Calculated properties

Formula & Space group & Method & Remark & Energy relative to the Ima2 order [meV/atom] \\
\hline
FePbGe & Pbcm, No. 57 & r²SCAN & doubtful & -59.05 \\